Simulation summary

Task: estimate the r2SCAN+U result for Al₂MnO₄ (Imma).
Answer: electron effective mass for density of states calculations 0.37 m_e, 300 K effective density of conduction-band states N_C 5.7e+18 cm⁻³, CB1–CB2 separation within the CBM spin channel 1.64 eV, hole effective mass 2.4 m_e, m*_DOS,h 4.8 m_e and N_V (300 K) 2.6e+20 cm⁻³

Q: What does r2SCAN give for KSb₃O₅ (P2₁/c)?
A: The electron effective mass for density of states calculations is 2.9 m_e, the 300 K effective density of conduction-band states N_C is 1.2e+20 cm⁻³, the gap to the next-higher conduction band is 0.00 eV, the hole effective mass is 2.2 m_e, the m*_DOS,h is 2.3 m_e and the N_V (300 K) is 8.9e+19 cm⁻³.

Q: What does r2SCAN+rVV10 give for InKRb₂Sb₂ (Ibam)?
A: The electron effective mass for density of states calculations is 0.77 m_e, the 300 K effective density of conduction-band states N_C is 1.7e+19 cm⁻³, the gap to the next-higher conduction band is 0.34 eV, the hole effective mass is 1.9 m_e, the m*_DOS,h is 3.0 m_e and the N_V (300 K) is 1.3e+20 cm⁻³.

Task: estimate the r2SCAN+rVV10 result for Ag2ZrCl6 (R-3).
Answer: electron effective mass for density of states calculations 6.4 m_e, 300 K effective density of conduction-band states N_C 4.1e+20 cm⁻³, gap to the next-higher conduction band 0.09 eV, hole effective mass 3.9 m_e, m*_DOS,h 9.8 m_e and N_V (300 K) 7.6e+20 cm⁻³

Q: What does r2SCAN+rVV10 give for HgTl₂GeTe₄ (I4̄2m)?
A: The electron effective mass for density of states calculations is 0.37 m_e, the 300 K effective density of conduction-band states N_C is 5.7e+18 cm⁻³, the gap to the next-higher conduction band is 1.73 eV, the hole effective mass is 0.47 m_e, the m*_DOS,h is 0.57 m_e and the N_V (300 K) is 1.1e+19 cm⁻³.

Q: What does r2SCAN give for LiSbS₂ (C2/c)?
A: The electron effective mass for density of states calculations is 1.1 m_e, the 300 K effective density of conduction-band states N_C is 2.9e+19 cm⁻³, the gap to the next-higher conduction band is 0.00 eV, the hole effective mass is 0.26 m_e, the m*_DOS,h is 0.28 m_e and the N_V (300 K) is 3.8e+18 cm⁻³.

Q: What does r2SCAN give for CuY₃SiSe₇ (P6₃)?
A: The electron effective mass for density of states calculations is 1.2 m_e, the 300 K effective density of conduction-band states N_C is 3.1e+19 cm⁻³, the gap to the next-higher conduction band is 0.41 eV, the hole effective mass is 1.1 m_e, the m*_DOS,h is 1.9 m_e and the N_V (300 K) is 6.7e+19 cm⁻³.

Q: What does r2SCAN give for IrSr₃NaO₆ (R3̄c)?
A: The electron effective mass for density of states calculations is 3.4 m_e, the 300 K effective density of conduction-band states N_C is 1.6e+20 cm⁻³, the CB1–CB2 separation within the CBM spin channel is 0.01 eV, the hole effective mass is 8.6 m_e, the m*_DOS,h is 5.7 m_e and the N_V (300 K) is 3.4e+20 cm⁻³.

Q: What does r2SCAN+rVV10 give for C16H16N2OS (P-1)?
A: The electron effective mass for density of states calculations is 4.0 m_e, the 300 K effective density of conduction-band states N_C is 2e+20 cm⁻³, the gap to the next-higher conduction band is 0.15 eV, the hole effective mass is 17 m_e, the m*_DOS,h is 9.0 m_e and the N_V (300 K) is 6.8e+20 cm⁻³.

Task: estimate the r2SCAN result for Ga₅CuS₈ (P4̄2m).
Answer: electron effective mass for density of states calculations 0.24 m_e, 300 K effective density of conduction-band states N_C 3e+18 cm⁻³, gap to the next-higher conduction band 0.56 eV, hole effective mass 1.9 m_e, m*_DOS,h 5.7 m_e and N_V (300 K) 3.4e+20 cm⁻³

Task: estimate the r2SCAN+U result for TiCoKO₄ (I4̄).
Answer: electron effective mass for density of states calculations 18 m_e, 300 K effective density of conduction-band states N_C 1.9e+21 cm⁻³, CB1–CB2 separation within the CBM spin channel 0.54 eV, hole effective mass 2.6 m_e, m*_DOS,h 3.8 m_e and N_V (300 K) 1.8e+20 cm⁻³

Task: estimate the r2SCAN result for Th₂AcGeN₅ (I4/mcm).
Answer: electron effective mass for density of states calculations 1.8 m_e, 300 K effective density of conduction-band states N_C 5.9e+19 cm⁻³, gap to the next-higher conduction band 0.45 eV, hole effective mass 0.77 m_e, m*_DOS,h 2.4 m_e and N_V (300 K) 9.1e+19 cm⁻³